First-principles data

| Crystal | Space group | System | Theory | Remark | Result |
|---|---|---|---|---|---|
| Fe₄Ni₂GaSn | P4̄m2 | - | SevenNet-l3i5 (machine-learned potential) | doubtful: it relaxed to a cell whose proportions differ from the given one's by over 8% | compression modulus 153 GPa |
| C₆H₆Br₂N₂O | P1̄ | using the C₆H₆I₂N₂O cell parameters | HSE06+D3 | - | computed E_g 4.1 eV |
| In₅AlP₅Sb | P3m1 | - | PET-OMat-S (machine-learned potential) | - | volume per atom 27 Å3/atom |
| InGa3AsSb3 | P3m1 | - | SevenNet-0 (machine-learned potential) | - | volume per atom 30 Å3/atom |
| ordered Cs₀.₅K₀.₅Te₀.₅Se₀.₅ | P3m1 | -1.2% [112̄0] uniaxial strain | PBEsol0 | - | computed minimum direct band gap 2.350 eV |
| Zn5CdS2Se4 | P1 | - | PBEsol | - | volume per atom 22 Å3/atom |
| B₃Al₄As₆Sb | Imm2 | - | HSE06 | - | E_f -0.1 eV/atom |
| NTe | Cmcm | input structure: Cmcm, No. 63 | LDA | - | E_f 0.8 eV/atom |
| Au2BiSe | R-3m | - | HSE06 | without LO-TO splitting | ω_max(Γ) 122 cm^-1 |
| ZnCuHf₂O₆ | R3 | - | r2SCAN | - | E_f -2.7 eV/atom |
| Fe5Co3B8 | Cm | - | PBEsol | - | magnetic moment per atom 0.3 Bohr magnetons per atom |
| V₄C₂SnPb | P6̄m2 | - | MACE-MPA-0 (machine-learned potential) | - | G_VRH 50.80 GPa; Hill-averaged Young's modulus 133.9 GPa; elastic constant C11 245.5 GPa; elastic constant C12 97.33 GPa; elastic constant C13 63.55 GPa; elastic constant C33 184.7 GPa |
| SrCuSe₂ | Cmcm | - | MACE-MPA-0 (machine-learned potential) | - | volume per atom 27 Å3/atom |
| Si₅C | P2/m | -2.25% (001) biaxial strain, out-of-plane dimension fixed | Tersoff (force field) | - | total energy per atom referenced to zero strain 16.51 meV atom⁻¹; mean in-plane stress σ_∥ (positive = tensile) -7.605 GPa |
| SnB₂VO₆ | R3̄ | -0.8% [0001] uniaxial strain | PBEsol | - | magnetic moment per atom 0.1 Bohr magnetons per atom |
| In₃NAs₂ | P3m1 | - | SCAN+rVV10 | - | DOS near E_F (about ±0.4 eV) 0.110 states/eV per atom |